amorphous InGaZnO4 (quenching rate = 3 K/ps) containing one interstitial O2 molecule, at a site beside a void where it rests at charge 0 as a triplet O2 molecule, with O bonded to no metal, and O bonded to no metal, Fermi level at the conduction band minimum, against O2 gas by HISS (remark: a learned potential made the glass; not checked against measurements, and a related check on crystals missed; without dispersion; one site in one model) -> formation energy of the defect in the 0 charge state 1.08 eV
Mo(CH2CCH2)Cp(CO)2 adsorbed on Mo(111) by optB88-vdW//rev-vdW-DF2 (remark: the same calculation in rev-vdW-DF2 missed its lab check) -> reaction energy to form it from solid molybdenum and gaseous CH4, H2O and H2 7.63 eV
N on O's site in amorphous Ga-Zn oxide (Ga:Zn = 2:1), at an O site originally bonded to Ga at 1.89 Å, Ga at 1.93 Å, Ga at 1.96 Å, Fermi level at the conduction band minimum, against ½N2 and ½O2 by DD-PBE0 (remark: a learned potential made the glass; not checked against measurements, and a related check on crystals missed; one site in one model; includes a lasting rearrangement of the glass) -> formation energy of the defect in the +1 charge state 6.59 eV, formation energy of the defect in the -1 charge state 2.46 eV
CH3C(O)NC adsorbate on Ir(111) by RPBE//rev-vdW-DF2 (remark: the same calculation in rev-vdW-DF2 missed its lab check) -> formation energy (gas-phase reference states: CH4, NH3, H2O, H2) 4.75 eV
CH3C(CH)N(ads) on hex. MoSi2(10-11) (Si-term.) by rev-vdW-DF2 (remark: this method missed its lab check) -> E_form (ref. CH4(g), NH3(g), H2(g)) 2.21 eV
atomic N on O-precovered Ru(0001) (11.8 O/nm²), 1.02 nm² cell by RPBE//rev-vdW-DF2 (remark: the same calculation in rev-vdW-DF2 missed its lab check on clean surfaces) -> energy of formation from NH3(g) and H2(g) 1.33 eV, weakening of adsorption relative to the clean surface (positive if weaker) 1.28 eV
O-site Cl dopant in amorphous InGaZnO (In/Ga/Zn = 3/2/1), at an O site originally bonded to Ga at 1.88 Å, Zn at 1.98 Å, In at 2.36 Å, In at 2.58 Å, Fermi level at the conduction band minimum, against ½Cl2 and ½O2 by HISS (remark: a learned potential made the glass; not checked against measurements; one site in one model) -> formation energy of the defect in the +1 charge state 1.48 eV
CH3CH adsorbed on Si-terminated CoSi2(111) by optB88-vdW//rev-vdW-DF2 (remark: the same calculation in rev-vdW-DF2 missed its lab check) -> energy of formation from CH4(g) and H2(g) 1.38 eV
Ti(CH3) on Al-terminated γ-TiAl(110) by rev-vdW-DF2 (remark: this method missed its lab check) -> formation energy (reference species: Ti(s), CH4(g), H2(g)) 0.45 eV
RhCl adsorbed on the Rh(111) surface precovered with 2.0 × 10^14 CN/cm², 1.01 nm² cell by r2SCAN+rVV10//rev-vdW-DF2 (remark: the same calculation in rev-vdW-DF2 missed its lab check on clean surfaces; the slab's lower magnetic state isn't used) -> formation energy (reference species: Rh(s), HCl(g), H2(g)) -0.98 eV, weakening of adsorption relative to the clean surface (positive if weaker) -1.09 eV
adsorbed CHNH2 on Al-terminated θ-CuAl2(001) by rev-vdW-DF2 (remark: this method missed its lab check) -> E_form (ref. CH4(g), NH3(g), H2(g)) 0.32 eV
Mo(N(CH3)2)2(NH2) adsorbed on Mo/N-terminated β-Mo2N(001) by RPBE//rev-vdW-DF2 (remark: the same calculation in rev-vdW-DF2 missed its lab check) -> reaction energy to form it from solid molybdenum and gaseous CH4, NH3 and H2 4.04 eV
CH3C(CH2)N on the Si-terminated (10-12) surface of TaSi2 by RPBE//rev-vdW-DF2 (remark: the same calculation in rev-vdW-DF2 missed its lab check; the surface itself rearranges) -> E_form (ref. CH4(g), NH3(g), H2(g)) 3.33 eV